{"compound": "MgCd3Hg2Te6", "space_group": "C2", "method": "PET-OMat-S (machine-learned potential)", "energy of formation [eV/atom]": -0.43}
{"compound": "Ca5Au4Al", "space_group": "P4/mmm", "method": "WC", "remark": "doubtful: it includes the strain energy of another functional's geometry", "energy of formation [eV/atom]": -0.62}
{"compound": "tetragonal HgPbSe2", "space_group": "I-42d, #122", "method": "DFT-r2SCAN", "energy of formation [eV/atom]": -0.33}
{"compound": "orthorhombic CuAu2", "space_group": "Cmcm, #63", "method": "optB88-vdW", "remark": "doubtful: it includes the strain energy of another functional's geometry", "energy of formation [eV/atom]": -0.01}